Calculated properties

Y2GeO5 [Cmc21], constrained to the Bi2GeO5 lattice / PBEsol (remark: without LO-TO splitting) / highest zone-center phonon frequency 762 cm⁻¹
Sb2Se2Te [R-3m], under uniaxial strain of -3% in the [11-20] direction, other dimensions fixed / rVV10 (remark: without LO-TO splitting) / highest zone-center phonon frequency 185 cm⁻¹